When Ag4Zn2Sn2S2Te5I in P1 (middle impurity pair) is calculated with r2SCAN, the lattice parameter a is 8.686 Å, the lattice parameter b is 11.62 Å, the cell parameter along the c axis is 11.66 Å and the closest separation of the I atom pair is 3.927 Å.
We ran r2SCAN on phosphorus substituting for arsenic in ordered In0.75Al0.25As0.25Sb0.75 in P3m1 (site fraction 1/4) and found that its lattice parameter a is 4.461 Å, its cell parameter along the c axis is 14.77 Å, its mean dopant–neighbour distance over the 4 closest atoms is 2.593 Å and its ΔV/V (per-atom volumes) is -0.583 %.
When a sheet of HgSe is calculated with r2SCAN, the lattice parameter a is 4.197 Å, the lattice parameter b is 6.057 Å and the vertical distance between the top and bottom atoms is 2.823 Å.
We ran PBEsol on Mg4NiZn in Fmmm and found that its lattice parameter a is 8.995 Å, its lattice parameter b is 9.012 Å and its cell parameter along the c axis is 10.82 Å.
When Heusler TiCo2Sn in Fm-3m is calculated with PBEsol, the lattice parameter a is 6.007 Å, the ρ is 8.715 g/cm^3, the mean nearest-neighbor separation is 2.601 Å and the minimum interatomic distance is 2.601 Å. When it is measured, a = 6.077 Å (Heusler) and the density is 8.49 g/cm³ (AlCu2Mn type, X-ray density).
When mercury substituting for gallium in Mg2GaPN4 in Pmn2_1 (site fraction 1/4) is calculated with r2SCAN, the lattice parameter a is 6.272 Å, the lattice parameter b is 5.641 Å, the cell parameter along the c axis is 5.108 Å, the mean dopant–neighbour distance over the 4 closest atoms is 2.273 Å and the ΔV/V (per-atom volumes) is 2.885 %.
When ScIn3S6 in P2_1/m is calculated with HSE06, the lattice parameter a is 10.61 Å, the lattice parameter b is 3.797 Å, the cell parameter along the c axis is 11.11 Å, the ρ is 4.630 g/cm^3, the mean nearest-neighbor separation is 2.562 Å and the β (conventional cell) is 111.3 deg.
We ran r2SCAN on WO3 in P4/nmm and found that its lattice parameter a is 5.300 Å and its cell parameter along the c axis is 3.970 Å. Measurements on it find a = 5.25, c = 3.915 Å (tetragonal, above 700 °C).